Calculated properties

Compound  Symmetry  Case  Method  Result  measured
Li9Mg3Ir4  P-43m, no. 215  non-spin-polarized  DFT (r2SCAN)  D_calc 6.59 g cm⁻³; energy of cohesion 3.08 eV per atom; DOS at EF 0.34 per eV per atom  -
In2TiBr6  Fm-3m, no. 225  -  DFT (PBE)  D_calc 4.36 g cm⁻³; energy above the convex hull of competing phases 29 meV per atom; energy of cohesion 2.99 eV per atom  -
Cs2InGaTe4  I-42m  -  DFT (r2SCAN)  D_calc 5.07 g cm⁻³; energy above the convex hull of competing phases 30 meV per atom  -
ordered Cs0.875Rb0.125PF6  R-3, no. 148  -  r2SCAN0  D_calc 3.44 g cm⁻³; energy above the convex hull of competing phases -1 meV per atom  -
cubic CuRh2O4  -  -  DFT (PBE)  D_calc 6.97 g cm⁻³; energy above the convex hull of competing phases 33 meV per atom; energy of cohesion 4.59 eV per atom; DOS at EF 0.98 per eV per atom  -
CsTlSe  P6_3mc, no. 186  -  DFT (PBE)  D_calc 5.39 g cm⁻³; energy above the convex hull of competing phases 35 meV per atom; energy of cohesion 2.53 eV per atom  -
La3Cu3Bi4  I-43d  -  DFT (r2SCAN)  D_calc 9.35 g cm⁻³; energy above the convex hull of competing phases 22 meV per atom; energy of cohesion 4.03 eV per atom  -
Pb2Fe5O9  C2/m, no. 12  -  r2SCAN+U  D_calc 6.03 g cm⁻³  -
B2 MgAu  -  -  DFT (r2SCAN)  D_calc 10.50 g cm⁻³; energy of cohesion 3.18 eV per atom; DOS at EF 0.27 per eV per atom  -
MnNbO4  I4_1md, no. 109  -  DFT (PBE)  D_calc 5.17 g cm⁻³; energy above the convex hull of competing phases 27 meV per atom; energy of cohesion 6.11 eV per atom  MnNbO4 (rutile, P42/mnm): density 5.02 g/cm³ (293 K, pycnometry)
MnBe  Pm-3m, no. 221  -  DFT (r2SCAN)  D_calc 5.24 g cm⁻³; energy above the convex hull of competing phases 39 meV per atom; energy of cohesion 3.65 eV per atom; DOS at EF 0.31 per eV per atom  -
LiNiCuGa  F-43m, no. 216  -  DFT (r2SCAN)  D_calc 7.05 g cm⁻³; energy above the convex hull of competing phases 24 meV per atom; energy of cohesion 3.47 eV per atom; DOS at EF 0.40 per eV per atom  -